monoclinic Ba4I5Cl3 [#6] by DFT-PBEsol => conduction-band effective mass 0.66 m₀
orthorhombic CdPdO2 [#53] by DFT-PBEsol => conduction-band effective mass 0.50 m₀
trigonal InGaS2 [#164], 2D form, 2 layers by PBEsol+D3 => conduction-band effective mass 0.21 m₀
orthorhombic MgCdHgTe3 [#21] by PBE+D3 => conduction-band effective mass 0.08 m₀
InGaAlAs3 [Imm2] by DFT (r2SCAN) => conduction-band effective mass 0.07 m₀
Mg2BiSb3O12 [Cmm2] by DFT (r2SCAN) => conduction-band effective mass 0.30 m₀
triclinic Mg3ZnSi4N8 [#1] by DFT-PBEsol => conduction-band effective mass 0.35 m₀
Sb3Ga3Se6TeS2, 2D form by DFT-PBE => conduction-band effective mass 0.33 m₀
monoclinic AlGa3N4 [#8] by DFT (LDA) => conduction-band effective mass 0.21 m₀
Sb4S3Se3 [P2/m], sheet, 1 layer by r2SCAN+D3(BJ) => conduction-band effective mass 0.16 m₀
BiSb5Se3Te6 [Cm] by DFT (r2SCAN) (remark: doubtful: the gap is so narrow that the bands may be inverted) => conduction-band effective mass 0.09 m₀
rhombohedral InAlO3 [#155] by DFT-PBEsol => conduction-band effective mass 0.26 m₀
monoclinic Hf5ZrN6O3 [#8] by DFT-PBEsol => conduction-band effective mass 1.41 m₀
Zn4S3Te [P3m1] by DFT-PBEsol (remark: doubtful: the gap is so narrow that the bands may be inverted) => conduction-band effective mass 0.12 m₀
Sb4Se3TeS2 [Cm] by r2SCAN+D4 => conduction-band effective mass 0.57 m₀
demicheleite-(I) (bismuth sulfoiodide) by DFT (LDA) => conduction-band effective mass 0.27 m₀
trigonal Tl9SbAs2S9 [#156] by DFT-PBE => conduction-band effective mass 0.52 m₀
RbKZn2F6 [Fm-3m] by PW91 => conduction-band effective mass 0.43 m₀
rhombohedral Pb4CdSTe4 [#160] by DFT (LDA) (remark: doubtful) => conduction-band effective mass 0.14 m₀
tetragonal SnGeS4 [#82] by DFT-PBEsol => conduction-band effective mass 0.33 m₀
rhombohedral lanthanum aluminate [#167] by LAK => conduction-band effective mass 0.71 m₀
CdZnV2O7 [C2] by AM05 => conduction-band effective mass 1.77 m₀
orthorhombic KNa2Cl3 [#71] by DFT-PBEsol => conduction-band effective mass 0.41 m₀
monoclinic CdMnCl4 [#12], 2D form, 2 layers by DFT (LDA) (remark: doubtful) => conduction-band effective mass 1.01 m₀
Nb2SeS3Br4 [Cm], sheet, 1 layer by r2SCAN+D3(BJ) => conduction-band effective mass 0.88 m₀
trigonal ZnCd7Te8 [#156] by DFT-PBE => conduction-band effective mass 0.07 m₀
Ga2Al2GeO8 [C2/m] by DFT (LDA) => conduction-band effective mass 0.34 m₀
hexagonal BN (boron nitride) [#187] by rev-vdW-DF2 => conduction-band effective mass 0.84 m₀
monoclinic Ta2NbVO10 [#6] by DFT-PBEsol (remark: doubtful) => conduction-band effective mass 1.90 m₀
tetragonal HfZrSiGeO8 [#82] by DFT (LDA) => conduction-band effective mass 1.54 m₀
monoclinic Zr2HfPbSi2O12 [#5] by DFT-PBE => conduction-band effective mass 2.23 m₀
HfGeSi4N8 [P1] by DFT-PBEsol => conduction-band effective mass 0.65 m₀